DFT results

Formula	Space group	Case	Theory	Remark	Result
Pt₂MnGa	Fm-3m, no. 225	-	PET-OMat-S (machine-learned potential)	doubtful: the cell is unstable against strain in DFT	elastic constant C11 90.29 GPa; elastic constant C12 202.5 GPa; elastic constant C44 65.95 GPa
PtCoSi₂	P4/mmm, no. 123	-	PBEsol	-	density of states within about 0.2 eV of the Fermi level 0.607 states/eV per atom; mean Fermi velocity 5.118 10⁵ m/s; Drude plasma energy (mean over directions) 6.791 eV; Drude plasma energy (in the basal plane) 6.877 eV; Drude plasma energy (along c) 6.616 eV; resistivity times mean free path, ρλ (mean over directions) 6.992 10⁻¹⁶ Ω m²
HfVN₂	P4/mmm, no. 123	uniaxially strained by -2.4% along [100]	LDA	not the ground state	net magnetic moment 0.03 μB per atom
Cs2Li3CoO4	Ibam	-	r2SCAN	-	net magnetic moment 0.00 μB per atom